{"formula": "reaction Mo((CH3)3CN)(N(CH3)2)2* → Mo(N(CH3)2)2* + (CH3)3CN* on Si-terminated hexagonal MoSi2(10-11)", "xc": "harmonic transition-state theory on optB88-vdW//rev-vdW-DF2", "remark": "the same calculation in rev-vdW-DF2 missed its lab check on barriers; the saddle has no imaginary mode on a rigid slab", "log10 of the forward rate constant in s⁻¹ (200 °C)": 8.9, "log10 of the forward rate constant in s⁻¹ (300 °C)": 9.6, "log10 of the forward rate constant in s⁻¹ (400 °C)": 10.1, "log10 of the backward rate constant in s⁻¹ (300 °C, per site at unit coverages)": 1.0}
{"formula": "the reaction Ru(EtCp)2* → Ru(cyclo[C(CHCH3)CHCHCHCH])(EtCp)* + H* on Ru(0001) precovered with 10.1 H per nm²", "case": "1.59 nm² cell", "xc": "harmonic transition-state theory on rev-vdW-DF2", "remark": "this method missed its lab check on clean surfaces' barriers; the search may have missed a lower arrangement of the layer; may be too fast, as any rise to the separated fragments isn't counted", "log10 of the forward rate constant in s⁻¹ (200 °C)": 8.8, "log10 of the forward rate constant in s⁻¹ (300 °C)": 9.6, "log10 of the forward rate constant in s⁻¹ (400 °C)": 10.1}
{"formula": "TaH2_ad + H_ad → TaH_ad + H2_ad on TaN(10-11) (ε phase, N-terminated)", "xc": "harmonic transition-state theory on optB88-vdW//rev-vdW-DF2", "remark": "the same calculation in rev-vdW-DF2 missed its lab check on barriers; freeing the products takes more than this barrier; an earlier saddle may be higher; a reactant or product has no intact minimum", "log10 of the forward rate constant in s⁻¹ (200 °C, per site at unit coverages)": -2.2, "log10 of the forward rate constant in s⁻¹ (300 °C, per site at unit coverages)": 0.6, "log10 of the forward rate constant in s⁻¹ (400 °C, per site at unit coverages)": 2.5}
{"formula": "CH3Cl* dissociation to CH3* + Cl* at the (211) surface of rhodium", "xc": "harmonic transition-state theory on RPBE//rev-vdW-DF2", "log10 of the forward rate constant in s⁻¹ (200 °C)": 5.9, "log10 of the forward rate constant in s⁻¹ (300 °C)": 7.1, "log10 of the forward rate constant in s⁻¹ (400 °C)": 8.0, "log10 of the backward rate constant in s⁻¹ (300 °C, per site at unit coverages)": -6.2, "log10 of the reaction probability per collision from the gas (300 °C)": -7.2}
{"formula": "the reaction CH2CH* → C2H2* + H* on Mo(321)", "xc": "harmonic transition-state theory on RPBE//rev-vdW-DF2", "log10 of the forward rate constant in s⁻¹ (200 °C)": 12.7, "log10 of the forward rate constant in s⁻¹ (300 °C)": 12.8, "log10 of the forward rate constant in s⁻¹ (400 °C)": 12.9, "log10 of the backward rate constant in s⁻¹ (300 °C, per site at unit coverages)": 2.2}
{"formula": "dissociation of adsorbed CH3CHCH2 into adsorbed CH3CHCH and adsorbed H on the Ru/Si-terminated (110) surface of CsCl-type RuSi", "xc": "harmonic transition-state theory on r2SCAN+rVV10//rev-vdW-DF2", "remark": "the same calculation in rev-vdW-DF2 missed its lab check on barriers", "log10 of the forward rate constant in s⁻¹ (200 °C)": 4.9, "log10 of the forward rate constant in s⁻¹ (300 °C)": 6.3, "log10 of the forward rate constant in s⁻¹ (400 °C)": 7.3, "log10 of the backward rate constant in s⁻¹ (300 °C, per site at unit coverages)": 6.6, "log10 of the reaction probability per collision from the gas (300 °C)": -2.5}
{"formula": "the reaction NH3* + O* → NH2* + OH* on Si-terminated C54-TiSi2(111)", "xc": "harmonic transition-state theory on r2SCAN+rVV10//rev-vdW-DF2", "remark": "the same calculation in rev-vdW-DF2 missed its lab check on barriers", "log10 of the forward rate constant in s⁻¹ (200 °C, per site at unit coverages)": 6.4, "log10 of the forward rate constant in s⁻¹ (300 °C, per site at unit coverages)": 7.4, "log10 of the forward rate constant in s⁻¹ (400 °C, per site at unit coverages)": 8.1, "log10 of the backward rate constant in s⁻¹ (300 °C, per site at unit coverages)": 8.6}
{"formula": "*HN(CH3)2 → *N(CH3)2 + *H on Al3Ti(110) (Al-terminated)", "xc": "harmonic transition-state theory on optB88-vdW//rev-vdW-DF2", "remark": "the same calculation in rev-vdW-DF2 missed its lab check on barriers", "log10 of the forward rate constant in s⁻¹ (200 °C)": 3.1, "log10 of the forward rate constant in s⁻¹ (300 °C)": 4.9, "log10 of the forward rate constant in s⁻¹ (400 °C)": 6.2, "log10 of the backward rate constant in s⁻¹ (300 °C, per site at unit coverages)": 2.7, "log10 of the reaction probability per collision from the gas (300 °C)": -2.3}
{"formula": "CH3N(CH2)CH2CH2N(CH3)CH3* fragmentation step giving CH3N(CH3)CH2CH2NCH3* + CH2* on a NiSi(111) slab with an Ni/Si mixed termination", "xc": "harmonic transition-state theory on r2SCAN+rVV10//rev-vdW-DF2", "remark": "the same calculation in rev-vdW-DF2 missed its lab check on barriers", "log10 of the forward rate constant in s⁻¹ (200 °C)": 5.9, "log10 of the forward rate constant in s⁻¹ (300 °C)": 7.2, "log10 of the forward rate constant in s⁻¹ (400 °C)": 8.2, "log10 of the backward rate constant in s⁻¹ (300 °C, per site at unit coverages)": -3.5}
{"formula": "fragmentation of adsorbed CH2CH into CH2 and CH adspecies on Al-terminated Al3Ta(110)", "xc": "harmonic transition-state theory on rev-vdW-DF2", "remark": "this method missed its lab check on barriers", "log10 of the forward rate constant in s⁻¹ (200 °C)": 0.7, "log10 of the forward rate constant in s⁻¹ (300 °C)": 2.8, "log10 of the forward rate constant in s⁻¹ (400 °C)": 4.3, "log10 of the backward rate constant in s⁻¹ (300 °C, per site at unit coverages)": 3.1}
{"formula": "surface reaction IrH(PF3)4_ads → Ir(PF3)4_ads + H_ads on IrAl(110), Al/Ir termination", "xc": "harmonic transition-state theory on r2SCAN+rVV10//rev-vdW-DF2", "remark": "the same calculation in rev-vdW-DF2 missed its lab check on barriers; no saddle, as the path falls straight to the products; further bonds break past the saddle", "log10 of the forward rate constant in s⁻¹ (200 °C)": 9.3, "log10 of the forward rate constant in s⁻¹ (300 °C)": 9.8, "log10 of the forward rate constant in s⁻¹ (400 °C)": 10.2, "log10 of the backward rate constant in s⁻¹ (300 °C, per site at unit coverages)": -3.4, "log10 of the reaction probability per collision from the gas (300 °C)": -2.1}
{"formula": "reaction Ti(N(CH3)2)N* → Ti(N(CH3)2)* + N* on N/Ti-terminated TiN(100)", "xc": "harmonic transition-state theory on RPBE//rev-vdW-DF2", "log10 of the forward rate constant in s⁻¹ (200 °C)": -21.6, "log10 of the forward rate constant in s⁻¹ (300 °C)": -15.4, "log10 of the forward rate constant in s⁻¹ (400 °C)": -11.1, "log10 of the backward rate constant in s⁻¹ (300 °C, per site at unit coverages)": 11.2}
{"formula": "Hf(NH)Cl3* fragmentation step giving HfCl3* + NH* on a HfN(100) slab with an Hf/N mixed termination", "xc": "harmonic transition-state theory on RPBE//rev-vdW-DF2", "remark": "only an estimate, as no saddle converged", "log10 of the forward rate constant in s⁻¹ (200 °C)": -13.8, "log10 of the forward rate constant in s⁻¹ (300 °C)": -9.2, "log10 of the forward rate constant in s⁻¹ (400 °C)": -6.0}
{"formula": "reaction Al(hfac)(CH3)* → Al(hfac)* + CH3* on Al-terminated θ-CuAl2(001)", "case": "hfac: hexafluoroacetylacetonate", "xc": "harmonic transition-state theory on rev-vdW-DF2", "remark": "this method missed its lab check on barriers", "log10 of the forward rate constant in s⁻¹ (200 °C)": -3.7, "log10 of the forward rate constant in s⁻¹ (300 °C)": -0.8, "log10 of the forward rate constant in s⁻¹ (400 °C)": 1.2, "log10 of the backward rate constant in s⁻¹ (300 °C, per site at unit coverages)": 6.8}
{"formula": "surface scission of the Co–CH3CH(CH3)NCHCNCH(CH3)CH3 bond, Co(CH3CH(CH3)NCHCNCH(CH3)CH3)* → Co* + CH3CH(CH3)NCHCNCH(CH3)CH3*, on CoSi(100) with mixed Co/Si termination", "xc": "harmonic transition-state theory on optB88-vdW//rev-vdW-DF2", "remark": "the same calculation in rev-vdW-DF2 missed its lab check on barriers", "log10 of the forward rate constant in s⁻¹ (200 °C)": 1.9, "log10 of the forward rate constant in s⁻¹ (300 °C)": 3.9, "log10 of the forward rate constant in s⁻¹ (400 °C)": 5.4, "log10 of the backward rate constant in s⁻¹ (300 °C, per site at unit coverages)": 7.8}
{"formula": "elementary step *Si2H6 + *Cl → *SiH3SiH2 + *HCl on the Si-terminated RhSi(011) surface (MnP structure, b < a < c)", "xc": "harmonic transition-state theory on rev-vdW-DF2", "remark": "this method missed its lab check on barriers; a lower minimum lies just before the saddle; further bonds break past the saddle", "log10 of the forward rate constant in s⁻¹ (200 °C, per site at unit coverages)": 2.5, "log10 of the forward rate constant in s⁻¹ (300 °C, per site at unit coverages)": 4.3, "log10 of the forward rate constant in s⁻¹ (400 °C, per site at unit coverages)": 5.6}
{"formula": "SiCl4* dissociation to SiCl3* + Cl* at the (111) surface of iridium", "xc": "harmonic transition-state theory on rev-vdW-DF2", "remark": "this method missed its lab check on barriers; the saddle is mainly another motion than the bond's breaking", "log10 of the forward rate constant in s⁻¹ (200 °C)": 6.6, "log10 of the forward rate constant in s⁻¹ (300 °C)": 7.5, "log10 of the forward rate constant in s⁻¹ (400 °C)": 8.2, "log10 of the backward rate constant in s⁻¹ (300 °C, per site at unit coverages)": -5.3, "log10 of the reaction probability per collision from the gas (300 °C)": -4.4}
{"formula": "dissociation of adsorbed AlBrCl3 into adsorbed AlBrCl2 and an adsorbed Cl atom on Al-terminated γ-TiAl(110)", "xc": "harmonic transition-state theory on optB88-vdW//rev-vdW-DF2", "remark": "the same calculation in rev-vdW-DF2 missed its lab check on barriers; DFT didn't follow the whole path", "log10 of the forward rate constant in s⁻¹ (200 °C)": 3.4, "log10 of the forward rate constant in s⁻¹ (300 °C)": 5.1, "log10 of the forward rate constant in s⁻¹ (400 °C)": 6.3, "log10 of the backward rate constant in s⁻¹ (300 °C, per site at unit coverages)": 2.2}
{"formula": "CH3C(CH3)CH3* dissociation to CH3C(CH2)CH3* and H* on the Mo/N termination of β-Mo2N(001)", "xc": "harmonic transition-state theory on rev-vdW-DF2", "remark": "this method missed its lab check on barriers", "log10 of the forward rate constant in s⁻¹ (200 °C)": 10.5, "log10 of the forward rate constant in s⁻¹ (300 °C)": 11.0, "log10 of the forward rate constant in s⁻¹ (400 °C)": 11.3, "log10 of the backward rate constant in s⁻¹ (300 °C, per site at unit coverages)": 6.2}
{"formula": "*C2H2 → *CHC + *H on NiSi2(111) (Si-terminated)", "xc": "harmonic transition-state theory on optB88-vdW//rev-vdW-DF2", "remark": "the same calculation in rev-vdW-DF2 missed its lab check on barriers", "log10 of the forward rate constant in s⁻¹ (200 °C)": -1.3, "log10 of the forward rate constant in s⁻¹ (300 °C)": 1.3, "log10 of the forward rate constant in s⁻¹ (400 °C)": 3.2, "log10 of the backward rate constant in s⁻¹ (300 °C, per site at unit coverages)": 6.9, "log10 of the reaction probability per collision from the gas (300 °C)": -0.4}
{"formula": "the reaction Ru(CH3CH(CH2)CH3)Cl(CO)3* + H* → RuCl(CO)3* + CH3CH(CH3)CH3* on Al-terminated RuAl(100)", "xc": "harmonic transition-state theory on RPBE//rev-vdW-DF2", "log10 of the forward rate constant in s⁻¹ (200 °C, per site at unit coverages)": -3.2, "log10 of the forward rate constant in s⁻¹ (300 °C, per site at unit coverages)": -0.3, "log10 of the forward rate constant in s⁻¹ (400 °C, per site at unit coverages)": 1.8, "log10 of the backward rate constant in s⁻¹ (300 °C, per site at unit coverages)": -9.3}
{"formula": "reaction Pt(CH3)(cod)* → Pt(cod)* + CH3* on Si-terminated PtSi(011) (axes b < a < c)", "case": "cod: 1,5-cyclooctadiene", "xc": "harmonic transition-state theory on RPBE//rev-vdW-DF2", "log10 of the forward rate constant in s⁻¹ (200 °C)": 8.2, "log10 of the forward rate constant in s⁻¹ (300 °C)": 8.9, "log10 of the forward rate constant in s⁻¹ (400 °C)": 9.4, "log10 of the backward rate constant in s⁻¹ (300 °C, per site at unit coverages)": -7.6}
{"formula": "formation of cyclo[CH(Si)CHCHCHCH]* and Cl* from cyclo[CH(SiCl)CHCHCHCH]* on the CoSi2(110) facet with Co/Si termination", "xc": "harmonic transition-state theory on r2SCAN+rVV10//rev-vdW-DF2", "remark": "the same calculation in rev-vdW-DF2 missed its lab check on barriers", "log10 of the forward rate constant in s⁻¹ (200 °C)": 6.3, "log10 of the forward rate constant in s⁻¹ (300 °C)": 7.8, "log10 of the forward rate constant in s⁻¹ (400 °C)": 8.8, "log10 of the backward rate constant in s⁻¹ (300 °C, per site at unit coverages)": 6.5}
{"formula": "the reaction C2H6* → C2H5* + H* on Si-terminated TiSi(210) (axes b < c < a)", "xc": "harmonic transition-state theory on RPBE//rev-vdW-DF2", "remark": "the reactant is unbound in this method, so this means little", "log10 of the forward rate constant in s⁻¹ (200 °C)": -0.5, "log10 of the forward rate constant in s⁻¹ (300 °C)": 1.7, "log10 of the forward rate constant in s⁻¹ (400 °C)": 3.2}
{"formula": "fragmentation of adsorbed CH2NH2 into CH2 and NH2 adspecies on Si-terminated Mo3Si(110)", "xc": "harmonic transition-state theory on optB88-vdW//rev-vdW-DF2", "remark": "the same calculation in rev-vdW-DF2 missed its lab check on barriers", "log10 of the forward rate constant in s⁻¹ (200 °C)": 2.0, "log10 of the forward rate constant in s⁻¹ (300 °C)": 4.0, "log10 of the forward rate constant in s⁻¹ (400 °C)": 5.5, "log10 of the backward rate constant in s⁻¹ (300 °C, per site at unit coverages)": 1.2}
{"formula": "the reaction Al(CH3CH(CH2)CH3)(acac)* → Al(acac)* + CH3CH(CH2)CH3* on Al/Co-terminated CoAl(110)", "case": "acac: acetylacetonate", "xc": "harmonic transition-state theory on rev-vdW-DF2", "remark": "this method missed its lab check on barriers; the program warned about an electronic state; an earlier saddle may be higher", "log10 of the forward rate constant in s⁻¹ (200 °C)": 7.5, "log10 of the forward rate constant in s⁻¹ (300 °C)": 8.8, "log10 of the forward rate constant in s⁻¹ (400 °C)": 9.7}
{"formula": "SiHCl3* dissociation to SiHCl2* + Cl* at the (111) surface of copper", "xc": "harmonic transition-state theory on optB88-vdW//rev-vdW-DF2", "remark": "the same calculation in rev-vdW-DF2 missed its lab check on barriers", "log10 of the forward rate constant in s⁻¹ (200 °C)": 4.7, "log10 of the forward rate constant in s⁻¹ (300 °C)": 6.1, "log10 of the forward rate constant in s⁻¹ (400 °C)": 7.1, "log10 of the backward rate constant in s⁻¹ (300 °C, per site at unit coverages)": 2.4, "log10 of the reaction probability per collision from the gas (300 °C)": -5.9}